A surface Hf atom (bonded to 6 O, and to Cl of the adsorbate; 1.3 Å below the adsorbate-free surface's top heavy atom; one of 3 alike) beside reacted SiMe2Cl2 (split into C2H6ClSi (on Hf and O) and Cl (on Hf)) on bare monoclinic-phase HfO2 (-111) substrate (adsorbate coverage of 0.76 per nm²) was studied in r2SCAN+rVV10 (remark: other products may be lower), where its shortest Hf–O bond length equals 2.05 Å, its maximum Hf–O bond length equals 2.19 Å and its substrate–adsorbate bond distance d(Hf–Cl) equals 2.61 Å.